Calculated properties

Mn₂ZnC in R3m, (112̄0) slab, 5.6 Å thick film
functional: r2SCAN
density of states within about 0.2 eV of the Fermi level: 0.420 states/eV per atom
spin polarisation near the Fermi level: 0.72 %
largest spin moment on one atom: 3.213 μB

CuAl2-type Cr₂B
functional: MVS
density of states within about 0.2 eV of the Fermi level: 0.854 states/eV per atom

Ba2Mg6Sn3 in P-62m, (10-10) surface, 15.1 Å film
functional: MVS
density of states within about 0.2 eV of the Fermi level: 0.277 states/eV per atom

BaMg2Ag4Zn in R-3m, (11-20) surface, 6.9 Å film
functional: PBEsol
density of states within about 0.2 eV of the Fermi level: 0.515 states/eV per atom

Ta₂NbGa₂ in P4/mbm, (100) slab, 3.4 Å thick film
functional: HSE06
density of states within about 0.2 eV of the Fermi level: 0.736 states/eV per atom

Rh₄PtGa₅ in P4/mmm
functional: PBEsol
density of states within about 0.2 eV of the Fermi level: 0.356 states/eV per atom

W3MoC4, (100) film, about 7 Å thick ({11-20} on the underlying hexagonal axes)
functional: LDA
remark: doubtful
density of states within about 0.2 eV of the Fermi level: 0.370 states/eV per atom

Sc₂NbSi₂ in P4/mbm, (100) slab, 13.7 Å thick film
functional: optPBE-vdW
density of states within about 0.2 eV of the Fermi level: 1.058 states/eV per atom

V₂Rh₃ in Immm, (001) slab, 13.7 Å thick film
functional: r2SCAN
density of states within about 0.2 eV of the Fermi level: 1.026 states/eV per atom

Hf₂TaSe₆ in C2/m, 2D sheet, layer count 1
functional: r2SCAN+D3(BJ)
density of states within about 0.2 eV of the Fermi level: 0.314 states/eV per atom

Hf₂GaN in P6₃/mmc
functional: r2SCAN+SOC
density of states within about 0.2 eV of the Fermi level: 0.284 states/eV per atom

MoAs in P6̄m2, (112̄0) slab, 10.0 Å thick film
functional: PBEsol
density of states within about 0.2 eV of the Fermi level: 0.889 states/eV per atom

Ba₃AuAg₃, (100) thin film, about 11 Å thick, orientation given in the ordered crystal's axes, with zinc in place of the outermost silver
functional: PBEsol
density of states within about 0.2 eV of the Fermi level: 0.674 states/eV per atom

WPt₃ in Pmmn, (100) slab, 6.8 Å thick film
functional: r2SCAN
density of states within about 0.2 eV of the Fermi level: 0.679 states/eV per atom

Ti3Cu2Ga in P4/mmm
functional: r2SCAN
density of states within about 0.2 eV of the Fermi level: 0.978 states/eV per atom

CoNiCuAl in F4̄3m
functional: LDA
density of states within about 0.2 eV of the Fermi level: 0.755 states/eV per atom
mean Fermi velocity: 2.534 10⁵ m/s